formula	symmetry	method	remark	energy of mixing from SrTiO3 and PbTiO3 in the I4/mcm structure [meV/atom]
SrPbTi2O6	I-42m	DFT (PBEsol)	doubtful: the cell and its end members may not have kept one structure	-0.729